First-principles data

Task: estimate the r2SCAN-D4//ωB97X-D3(BJ) result for the gas-phase dissociative electron attachment e⁻ + BiOCl → BiCl + O⁻ (remark: not checked against measurements).
Answer: thermochemical threshold energy at 0 K 2.00 eV

Q: What does r2SCAN-D4//ωB97X-D3(BJ) give for the gas-phase dissociative ionization e⁻ + Ru(C6H6)(chd) → Ru(chd) + C6H6⁺ + 2 e⁻ (chd: 1,3-cyclohexadiene) (remark: not checked against measurements)?
A: The thermochemical threshold energy at 0 K is 12.15 eV.

Q: What does r2SCAN-D4//ωB97X-D3(BJ) give for the dissociative attachment process e + ScCl$_3$(AsH$_3$) → Cl + ScCl$_2$(AsH$_3$)⁻ in the gas phase (remark: not checked against measurements; a ground state's spin is unsure)?
A: The thermochemical threshold energy at 0 K is 4.29 eV.

Task: estimate the r2SCAN-D4//ωB97X-D3(BJ) result for the gas-phase dissociative electron attachment e⁻ + In(C5Me5) → In⁻ + C5Me5 (remark: not checked against measurements; an atom's spin-orbit lowering may be too small).
Answer: thermochemical threshold energy at 0 K 2.28 eV

Task: estimate the PBE0-D3(BJ)//ωB97X-D3(BJ) result for the ionizing electron–Ru(CO)$_4$(PH$_3$) collision producing Ru(CO)$_4$ + PH$_3$⁺ + 2e in the gas phase (remark: not checked against measurements).
Answer: thermochemical threshold energy at 0 K 11.01 eV

Q: What does r2SCAN-D4//ωB97X-D3(BJ) give for the gas-phase ion-pair formation e⁻ + RuCpH(CO) → RuH(CO)⁺ + Cp⁻ + e⁻ (remark: not checked against measurements)?
A: The thermochemical threshold energy at 0 K is 10.12 eV.

Task: estimate the CCSD(T)//ωB97X-D3(BJ) result for the gas-phase dissociative ionization e⁻ + allyl → CH2=C=CH2 + H⁺ + 2 e⁻ (parent molecule: allyl radical) (remark: not checked against measurements).
Answer: thermochemical threshold energy at 0 K 16.00 eV

Task: estimate the PBE0-D3(BJ)//ωB97X-D3(BJ) result for the gas-phase dissociative ionization e⁻ + SnH(OMe) → Sn(OMe) + H⁺ + 2 e⁻ (remark: not checked against measurements).
Answer: thermochemical threshold energy at 0 K 16.21 eV

Task: estimate the CCSD(T)//ωB97X-D3(BJ) result for dissociative electron ionisation of an isolated SiCl$_2$(NCO) molecule giving neutral SiCl(NCO), Cl⁺ and 2 outgoing electrons (remark: not checked against measurements).
Answer: thermochemical threshold energy at 0 K 15.72 eV

Task: estimate the r2SCAN-D4//ωB97X-D3(BJ) result for the gas-phase dissociative ionization e⁻ + ClF4 → ClF3 + F⁺ + 2 e⁻ (remark: not checked against measurements).
Answer: thermochemical threshold energy at 0 K 18.68 eV

Task: estimate the PBE0-D3(BJ)//ωB97X-D3(BJ) result for the dissociative attachment process e + SbCl$_2$ → Cl + SbCl⁻ in the gas phase (remark: not checked against measurements).
Answer: thermochemical threshold energy at 0 K 1.76 eV

Q: What does r2SCAN-D4//ωB97X-D3(BJ) give for the gas-phase dissociative electron attachment e⁻ + SnCl3(SMe) → SnCl3⁻ + SMe (remark: not checked against measurements)?
A: The thermochemical threshold energy at 0 K is -1.40 eV.

Q: What does ωB97M-V//ωB97X-D3(BJ) give for the gas-phase dissociative electron attachment e⁻ + TiCl4(NH3) → TiCl4⁻ + NH3 (remark: not checked against measurements)?
A: The thermochemical threshold energy at 0 K is -2.45 eV.

Q: What does CCSD(T)//ωB97X-D3(BJ) give for LaI$_2$⁺ formation from gas-phase LaI$_3$ (e⁻ + LaI$_3$ → LaI$_2$⁺ + I + 2e⁻) (remark: not checked against measurements; includes a large, rough spin-orbit shift)?
A: The thermochemical threshold energy at 0 K is 9.78 eV.

Q: What does ωB97M-V//ωB97X-D3(BJ) give for the gas-phase dissociative electron attachment e⁻ + SnMeF2 → SnF2⁻ + CH3 (remark: not checked against measurements)?
A: The thermochemical threshold energy at 0 K is -0.31 eV.

Task: estimate the r2SCAN-D4//ωB97X-D3(BJ) result for the dissociative attachment process e + GeClI$_3$ → Cl + GeI$_3$⁻ in the gas phase (remark: not checked against measurements).
Answer: thermochemical threshold energy at 0 K -0.25 eV

Q: What does PBE0-D3(BJ)//ωB97X-D3(BJ) give for the gas-phase dissociative electron attachment e⁻ + Ir(Me-amd)(C2H4)2 → Ir(C2H4)2 + Me-amd⁻ (Me-amd: N,N'-dimethylacetamidinato) (remark: not checked against measurements)?
A: The thermochemical threshold energy at 0 K is 1.86 eV.

Task: estimate the PBE0-D3(BJ)//ωB97X-D3(BJ) result for the gas-phase dissociative electron attachment e⁻ + SiHEt2 → SiHEt + C2H5⁻ (remark: not checked against measurements).
Answer: thermochemical threshold energy at 0 K 3.03 eV

Task: estimate the ωB97M-V//ωB97X-D3(BJ) result for the gas-phase dissociative electron attachment e⁻ + MoCp(OH)2 → Mo(OH)2 + Cp⁻ (remark: not checked against measurements; a ground state's spin is unsure).
Answer: thermochemical threshold energy at 0 K 1.82 eV

Task: estimate the r2SCAN-D4//ωB97X-D3(BJ) result for the gas-phase ion-pair formation e⁻ + CF4 → CF3⁺ + F⁻ + e⁻ (remark: not checked against measurements).
Answer: thermochemical threshold energy at 0 K 11.23 eV

Task: estimate the PBE0-D3(BJ)//ωB97X-D3(BJ) result for the gas-phase dissociative ionization e⁻ + YCl2(NEtMe) → YCl2 + NEtMe⁺ (rearranged) + 2 e⁻ (remark: not checked against measurements).
Answer: thermochemical threshold energy at 0 K 8.94 eV

Q: What does ωB97M-V//ωB97X-D3(BJ) give for electron-induced dipolar dissociation (DD) of an isolated Se(OH) molecule into Se⁺ and [OH]⁻ (remark: not checked against measurements)?
A: The thermochemical threshold energy at 0 K is 10.82 eV.

Q: What does CCSD(T)//ωB97X-D3(BJ) give for the gas-phase dissociative ionization e⁻ + SnMe(OH)3 → Sn(OH)3⁺ + CH3 + 2 e⁻ (remark: not checked against measurements)?
A: The thermochemical threshold energy at 0 K is 11.02 eV.

Q: What does r2SCAN-D4//ωB97X-D3(BJ) give for the gas-phase ion-pair formation e⁻ + Cu(NEtMe) → Cu⁻ + NEtMe⁺ (rearranged) + e⁻ (remark: not checked against measurements)?
A: The thermochemical threshold energy at 0 K is 6.06 eV.